Crystal  Space group  Case  Theory  Remark  Result  experiment
Si2CO6  C2  under 5 GPa pressure  HSE06@PBE  -  calculated min. direct gap 8.732 eV  -
Ag3Zn3Ge2  Pmm2  +2.4% biaxial strain in the (001) plane  PBE  -  density of states N(E) averaged over approximately EF ± 0.2 eV 0.365 states/eV per atom; E(ε) − E(0) 3.328 meV/atom; average in-plane normal stress (+ tensile, − compressive) 1.256 GPa  -
CdHg3Br8  P-42m  -2% biaxial strain in the (001) plane  PBE+D3(BJ)  -  cell length a 5.794 angstrom; cell parameter along the c axis 11.76 angstrom; calculated density 5.695 g/cm3; mean distance to the closest neighbouring atom 2.648 angstrom; shortest Br–neighbor distance in the first coordination shell 2.628 angstrom; distance from bromine to the furthest atom in its first coordination sphere 2.663 angstrom  -
cubic AlLaO3  -  -1.5% [110] uniaxial strain  PBE  -  calculated density 6.428 g/cm3; mean distance to the closest neighbouring atom 2.054 angstrom; shortest Al–neighbor distance in the first coordination shell 1.897 angstrom; distance from aluminum to the furthest atom in its first coordination sphere 1.920 angstrom; mean transverse normal strain 0.337 %  unstrained AlLaO3 (pseudocubic perovskite, R-3c): density 6.51 g/cm³ (single crystal, 298 K)
NbMoSSe3  P3m1  -1% uniaxial strain along [1-100]  PBE+D3(BJ)  -  cell length a 3.289 angstrom; cell parameter along the c axis 12.46 angstrom; calculated density 6.470 g/cm3; mean distance to the closest neighbouring atom 2.511 angstrom; shortest Se–neighbor distance in the first coordination shell 2.535 angstrom; distance from selenium to the furthest atom in its first coordination sphere 2.573 angstrom  -
SnSiO4  I4_1md  +1% [001] uniaxial strain  MACE-MPA-0 (machine-learned potential)  -  cell volume per atom 10.3 A^3/atom  -
rocksalt MgSe  Fm-3m  -  GW (G₀W₀@PBE)  -  calculated min. direct gap 3.469 eV  MgSe (zincblende, F-43m): band gap 4.0 eV
TlGaSSe  R3m  -  AM05  without LO-TO splitting  maximum zone-center phonon frequency (no LO-TO splitting) 247 cm^-1  -